First-principles data

a parallel bilayer of BN in Ab Ab stacking (under a vertical pressure of 0.5 GPa, sites lettered from the bottom, anions in capitals) was studied in r²SCAN+rVV10 (remark: not checked against measurements), where its energy (enthalpy) relative to Ab Bc stacking equals 33.04 meV per unit cell and its perpendicular distance between facing atomic planes of neighbouring layers equals 3.520 Å.

Within ωB97M-V//r²SCAN+rVV10, (1,3-cyclohexadiene)(methylcyclopentadienyl)iridium adsorbed on hydroxylated α-Al2O3(0001), with 15.3 bridging OH per nm² (coverage 0.73 per nm², intact) (remark: not checked against measurements) is found to have an E<sub>ad</sub> (negative values indicate attraction to the surface) of -0.98 eV.

Within DD-RSH-CAM, Cl at an interstitial site in aluminum antimonide (remark: a lower state may be missing; this method missed its lab check) is found to have a most positive thermodynamically stable charge state of 1 e and a lowest thermodynamically stable charge state of -1 e.

Within HSE06, a native O interstitial in IGZO (P2/m, no. 10) (with its cations ordered, net spin 1 μB at charge +1 and 0 μB at charge 0) is found to have a (0/+) charge transition level above the VBM of 0.76 eV and a (0/+) charge transition level below the CBM of 2.26 eV.

The etch step F2(g) → F (on a further Ge and a further Si) + F (on the site's own Si), with the surface's Ge-Si parted (the first reaction of F2 near the Si-Ge dimer bond of (*Ge)2(*GeF)SiF) on Si<sub>0.5</sub>Ge<sub>0.5</sub>(100)-(2×1) with its dimer atoms each bearing one F (at a site where one Ge atom starts bonded to F at 1.74, Si at 2.40, Si at 2.41, Si at 2.46 Å, 1.22 nm² cell) was studied in rev-vdW-DF2//r²SCAN+rVV10 (remark: r2SCAN+rVV10 missed its lab check on barriers; another bond may react more easily; one random arrangement of the alloy; the saddle may be that of another motion), where its intrinsic activation energy (relative to the adsorbed reactant) equals 0.04 eV, its transition-state energy relative to the separated reactants equals -0.09 eV, its reverse barrier equals 6.59 eV and its overall activation barrier (maximum energy increase from any state to a subsequent one) equals 0.04 eV.

B on Mg's site next to B on Mg's site in MgO (Fm-3m) (in its lowest form at each charge) was studied in HSE06 (remark: not checked against measurements), where its ε(+2/0) − E<sub>VBM</sub> at ΔV/V = -1.5% (hydrostatic) equals 3.685 eV, its ε(+2/0) − E<sub>VBM</sub> at ΔV/V = +1.5% (hydrostatic) equals 3.741 eV, its thermodynamic transition level +2/0 above the valence band edge for -2% biaxial strain on (001), in the most stable defect orientation equals 3.635 eV, its thermodynamic transition level +2/0 above the valence band edge for +2% biaxial strain on (001), in the most stable defect orientation equals 3.746 eV, its thermodynamic transition level (+2/0) relative to the valence band maximum, uniaxial stress along [110] giving -1% strain, energetically preferred orientation equals 3.650 eV and its thermodynamic transition level (+2/0) relative to the valence band maximum, uniaxial stress along [110] giving +1% strain, energetically preferred orientation equals 3.656 eV.

Within HSE06, free-standing 2H-MoS<sub>2</sub> monolayer with an adsorbed F atom (remark: such sites, shapes and spins missed their lab check) is found to have a height of the F atom above the outermost atomic plane (q = 0) of 1.65 Å, a Bader charge of the F atom in charge state 0 of -0.56 e, an overall spin moment when the charge is -1 of 0.0 Bohr magnetons, a F–S bond length to the nearest neighbor (q = -1) of 2.46 Å, a height of the F atom above the outermost atomic plane (q = -1) of 1.69 Å and a Bader charge of the F atom in charge state -1 of -0.75 e.

Within ωB97M-V//r²SCAN+rVV10, the reaction Sn* + 4 F* + 3 CH3SH(g) → Sn vacancy + SnF(SCH3)3(g) + 3 HF(g) at a top Sn atom (originally bonded to 6 F) on SnF<sub>4</sub>(001) surface (1.65 nm² cell) (remark: r2SCAN+rVV10 missed its lab check on which materials etch) is found to have an energy change of the overall reaction per etched atom of 3.68 eV.

Within a collision-limit estimate on CCSD(T)//PBE0-D3(BJ), the gas-phase reaction BiCl2(OSiMe3) → BiCl2 + OSiMe3 (remark: not checked against measurements) is found to have an upper-bound log10 k(p→∞) at 200 °C, with k in s⁻¹ of -17.2, an upper-bound log10 k(p→∞) at 300 °C, with k in s⁻¹ of -10.7 and an upper-bound log10 k(p→∞) at 400 °C, with k in s⁻¹ of -6.2.

Substitutional As on the Hf site in monoclinic hafnium oxide (charge 0, spin 1/2, about C1 symmetry, nucleus: O with 3 Hf at 2.09 to 2.20 Å and 1 As at 2.40 Å, 2.4 Å from the atom with the most spin) was studied in HSE06 (remark: this charge is never the stable one), where its smallest-magnitude principal value of the ¹⁷O hyperfine tensor equals -17.9 MHz, its ¹⁷O HFC principal value A<sub>ii</sub> (second largest in magnitude) equals -17.9 MHz, its oxygen-17 hyperfine interaction tensor eigenvalue farthest from zero equals -47.3 MHz and its core-polarisation term of the isotropic ¹⁷O HFCC equals 7.72 MHz.

Within scalar-relativistic CCSD(T), an isolated pair of neutral C and Br atoms (lowest electronic state found, classical scattering by the repulsive part of the potential, by centre-of-mass energy) (remark: not checked against measurements) is found to have a diffusion cross section at 100 eV of 2.47 Å², a diffusion cross section at 300 eV of 1.37 Å², a diffusion cross section at 1000 eV of 0.613 Å² and a diffusion cross section at 3000 eV of 0.259 Å².

the [1-10] asymmetric tilt boundary Σ9(111)/(-1-15) of fcc Au was studied in r²SCAN + Landauer transport (remark: this method missed its lab check), where its RA equals 0.246 fΩ m², its mean reflection coefficient for electrons arriving from the (111) grain equals 15.9 %, its mean reflection coefficient for electrons arriving from the (-1-15) grain equals 19.1 % and its ballistic Landauer conductance per unit area equals 0.7112 ×10¹⁵ S/m².

CH<sub>2</sub>OH coadsorbed with EtCp on Ru(0001) (EtCp preadsorbed at 1.9 nm⁻²) (1.59 nm² cell) was studied in rev-vdW-DF2, where its minimum adsorbate–surface C–Ru distance equals 2.14 Å, its minimum adsorbate–surface H–Ru distance equals 1.95 Å, its minimum adsorbate–surface O–Ru distance equals 2.30 Å, its longest C-H bond length in the adsorbate equals 1.16 Å, its d(C–O) in the adsorbate equals 1.48 Å and its d(O–H) in the adsorbate equals 0.98 Å.

interstitial H in amorphous In-Ga-Zn-O with an In:Ga:Zn atomic ratio of 1:4:1 (174-atom sample no. 4) was studied in HSE06 (relaxed in HSE06) + transition-state theory with r²SCAN prefactors (remark: a learned potential made the glass; the activation energy is too high, to judge by measurements), where its Arrhenius activation energy of the defect diffusivity (q = +1, 100–400 °C) equals 1.57 eV and its log10 of the diffusion pre-exponential factor D<sub>0</sub> in cm²/s, charge state +1, 100 to 400 °C equals -1.7.

The reaction O-H* + HfCl4 → O-HfCl3* + HCl at a full inhibitor layer of (dimethylamino)trimethylsilane (bound by SiMe3(NMe2) + H* → SiC3H9* + C2H7N; 3.9 per nm²), less one molecule per cell, on a-Ta<sub>2</sub>O<sub>5</sub> slab with 4.7 surface OH per nm² (1.27 nm² cell) was studied in HSE06-D3(BJ)//r²SCAN+rVV10 (remark: not checked against measurements; one patch of a glass that a learned potential made; the slab has a lower form), where its transition-state energy relative to the separated reactants equals 0.02 eV, its E<sub>a</sub> from the adsorbed state equals 1.03 eV, its ΔE‡ shift of the TS level by the inhibitor (inhibited − uninhibited, best site on each) equals 1.58 eV, its energy of the adsorbed products relative to the separated reactants equals -0.05 eV and its reaction energy to the fully separated products, referenced to the separated reactants equals -0.43 eV.

the aqueous cleavage of the Sb-O bond of Sb(OH)2-OSb(OH)2 (a cluster model of the native oxide of a III-V compound of Sb) by HF with H3O⁺ (3 further explicit waters, etchant at 1 mol/L, its parts already together, associative path) was studied in r²SCAN-D4/SMD//B3LYP-D4 (remark: this method missed its lab check), where its free energy of the pre-reaction complex with respect to the isolated reactants at 25 °C equals 2.3 kJ mol⁻¹, its ΔG(INT1, adduct) at 25 °C relative to separated reactants equals -21.5 kJ mol⁻¹, its G<sub>rel</sub> of intermediate 2 (adduct, 25 °C, reference: reactants at infinite separation) equals -11.5 kJ mol⁻¹ and its Gibbs free energy change from the separated reactants to the product complex at 25 °C equals -20.0 kJ mol⁻¹.